Calculated properties

Task: estimate the r2SCAN+rVV10 result for tetragonal CaCu2P2 (I4/mmm).
Answer: mass density 4.95 g/cm^3, E_hull (compound itself excluded from the hull) 11 meV atom⁻¹, cohesive energy of the solid 4.18 eV/atom and total density of states (TDOS) at E_F 0.25 per eV per atom